Crystal  Space group  Method  Remark  Mean electron effective mass [m_e]
niobium oxydiiodide  C2/m  DFT (PBEsol)  -  0.45
Hg2Te2SeS3  Cm  HLE16  -  0.52
LaRa2SbO6  R-3  r2SCAN meta-GGA  doubtful  0.38
SrMg4O5  C2/m  DFT (PBEsol)  -  0.34